| formula | case | theory | remark | ⁶⁷Zn isotropic hyperfine interaction A_iso [MHz] | axial component (A∥ − A_iso)/2 of the ⁶⁷Zn hyperfine tensor [MHz] |
|---|---|---|---|---|---|
| zincite (ZnO) | Ag_Zn–Li_Zn, charge 0, spin 1, about Cs symmetry, nucleus: Zn with 4 O at 1.96 to 1.98 Å, 3.28 Å from the atom with the most spin, mean of 2 alike | PBEsol on HSE06 geometries | the isotropic part lacks core polarization | -5.33 | -0.75 |